Calculated properties

PET-OMAD-S+D3(BJ) (machine-learned potential) gives GaAlTe2 (P-6m2) a bulk modulus of 36 GPa. PBEsol+DMFT predicts that CoPt7Si2 (I4/mmm) has a largest lasting moment of a d shell in the paramagnet of 1.802 μB and a largest instantaneous moment of a d shell of 1.980 μB.